Within hybrid DFT (HSE06), tetragonal In₅P₂As₂Sb [No. 119] is found to have a computed smallest direct gap of 0.498 eV.

orthorhombic B₂S₃ (diboron trisulfide) [No. 36] (+1% [100] uniaxial strain, lateral dimensions fixed) was studied in HSE12s, where its computed smallest direct gap equals 3.195 eV.